{"formula": "transfer of one chlorine atom from AlCl3* to the surface, leaving AlCl2*, on Al/Ir-terminated IrAl(110) with Ir preadsorbed at an areal density of 15.6 nm⁻²", "case": "lateral cell area: 1.02 nm²", "xc": "optB88-vdW//rev-vdW-DF2", "remark": "the same calculation in rev-vdW-DF2 missed its lab check on clean surfaces' barriers; the clean surface's value is doubtful", "transition-state energy relative to that on the clean surface, both referenced to the gas phase [eV]": -0.26}
{"formula": "monoclinic ZrO2", "sg": "P21/c", "case": "Cl on O's site next to Ga on Zr's site, charge +1, spin 1/2, on the O site with 3 Zr at a mean 2.09 Å, about C1 symmetry, nucleus: O with 1 Ga at 2.07 Å and 3 Zr at 2.26 to 2.30 Å, 2.63 Å from the atom with the most spin", "xc": "DFT-HSE06", "remark": "this charge is never the stable one", "¹⁷O principal hyperfine coupling constant (smallest in magnitude) [MHz]": 2.07, "¹⁷O principal hyperfine coupling constant (middle by magnitude) [MHz]": 2.23, "oxygen-17 hyperfine interaction tensor eigenvalue farthest from zero [MHz]": -9.00, "core-polarisation term of the isotropic ¹⁷O HFCC [MHz]": 2.93}
{"formula": "alpha-Al2O3", "case": "Hf(Al)–Mg(Al) pair, charge -1, spin 1/2, about C3 symmetry, nucleus: Al with 6 O at 1.86 to 1.99 Å, 3.73 Å from the atom with the most spin", "xc": "DFT-HSE06", "remark": "the isotropic part lacks core polarization", "aluminum-27 A-tensor principal value closest to zero [MHz]": 0.16, "²⁷Al principal hyperfine constant A_ii (middle in magnitude) [MHz]": 0.16, "largest-magnitude principal component of A(²⁷Al) [MHz]": 3.64}
{"formula": "AlN", "case": "S(N)–Zn(Al) pair, charge +1, spin 1/2, about Cs symmetry, nucleus: S with 3 Al at 2.19 to 2.27 Å and 1 Zn at 2.23 Å, part of the defect, 3.22 Å from the atom with the most spin", "xc": "r2SCAN on HSE06 geometries", "quadrupole coupling constant (QCC) eQV_zz/h for sulfur-33 [MHz]": -3.26, "integrated spin magnetization in the atom's Voronoi volume [electrons]": 0.037}
{"formula": "α-quartz SiO2(0001) with 9.7 geminal silanols per nm²", "case": "etch step (*O)SiF3 + PF3(g) → *OPF2 + SiF4(g) (PF3 breaking the last Si-O back bond; once the site has reacted with 1 HF), 1.44 nm² cell", "xc": "r2SCAN+rVV10", "change in outward dipole moment per cell after the reaction step and removal of any gaseous product, relative to the surface before the step [e Å]": 0.34}
{"formula": "orthorhombic PbZrO3", "case": "N(O) center, 4f position, CN = 2 (Zr), average bond length 2.05 Å", "xc": "DFT-r2SCAN", "remark": "this charge state isn't settled", "QTAIM charge of the N atom with the defect in the +5 charge state [e]": 0.39, "QTAIM charge of the N atom with the defect in the +2 charge state [e]": -0.61, "QTAIM charge of the N atom with the defect in the -1 charge state [e]": -1.66}
{"formula": "single Mn atom adsorbed on clean GaAs(110)", "xc": "r2SCAN+rVV10", "d_min(adatom–Ga) at the saddle point of the lowest-energy hopping path [angstrom]": 2.42, "adatom height at the transition state of the easiest hop, relative to the clean surface's outermost atom [angstrom]": 0.28, "Bader charge at the saddle point of the lowest-barrier hop [e]": 0.77, "magnitude of the adatom's Hirshfeld magnetic moment (spin only) at the easiest hop's transition state [μB]": 4.62}
{"formula": "surface step Al(CH3)2* → Al(CH3)* + CH3* on aluminum/copper-terminated θ-CuAl2(101)", "xc": "harmonic transition-state theory on r2SCAN+rVV10//rev-vdW-DF2", "remark": "the same calculation in rev-vdW-DF2 missed its lab check on barriers", "log10(k_1/s⁻¹), forward step, T = 200 °C": 8.2, "log10(k_1/s⁻¹), forward step, T = 300 °C": 8.8, "log10(k_1/s⁻¹), forward step, T = 400 °C": 9.2, "log10 of the backward rate constant in site⁻¹ s⁻¹ at 300 °C and unit coverages": 7.0}
{"formula": "bare molybdenum (110) substrate", "case": "band of the rock of CH3 bonded to three Mo (the higher in wavenumber of 2 such; one mode per cell) at the reacting site after the step GaMe3 → GaMe2* + Me*, A_cell = 1.1 nm²", "xc": "rev-vdW-DF2", "remark": "not checked against measurements; the product may have lower forms", "IR intensity per cell with the field normal to the surface [km/mol]": 0.0}
{"formula": "monoclinic HfO2", "case": "In(Hf)–Ti(Hf) pair, charge 0, spin 1/2, about C1 symmetry, nucleus: O with 1 Ti at 2.05 Å, 1 Hf at 2.21 Å and 1 In at 2.34 Å, with the most spin", "xc": "r2SCAN on HSE06 geometries", "remark": "a lower, rearranged state exists; in a test radical the isotropic part was over 25% off the all-electron value", "isotropic hyperfine parameter a for ¹⁷O [MHz]": -90.2, "anisotropic ¹⁷O hyperfine coupling constant b (A∥ = a + 2b) [MHz]": -113}
{"formula": "Si0.5Ge0.5(100)-(2×1), with one H on each dimer atom", "case": "etch step (*Si)Ge(OH)3 + H2O(g) + H2O(g) → *SiH + Ge(OH)4(g) + H2O(g) (H2O breaking the last Ge-Si back bond, with a second H2O as the proton's relay; once the site has reacted with 2 H2O), at the Ge that starts bonded to O at 1.78, O at 1.79, O at 1.80 and Si at 2.40 Å, whose 2.40 Å bond breaks, 1.22 nm² cell", "xc": "rev-vdW-DF2//r2SCAN+rVV10", "remark": "r2SCAN+rVV10 missed its lab check on barriers; one random arrangement of the alloy; the relay never takes the proton", "ΔE‡ relative to the adsorbed reactants [eV]": 2.01, "E_TS (relative to separated reactants) [eV]": 1.06}
{"formula": "decomposition of adsorbed SiBr(CH3)3 to adsorbed SiBr(CH3)2 and adsorbed CH3 on the W(110) surface", "xc": "rev-vdW-DF2", "remark": "this method missed its lab check; only an estimate, as no saddle converged; further bonds break past the saddle; the top lies below the separated reactants or products", "reaction barrier measured from the adsorbed reactant [eV]": 0.52, "E_TS relative to the gas-phase reactant [eV]": -0.25}